Simulation summary

Ru in P6_3/mmc, interstitial H paired with W substituting for Ru, 96 atoms in the defect-free supercell / r2SCAN / d(W–H) in the lowest-energy structure found: 3.32 Å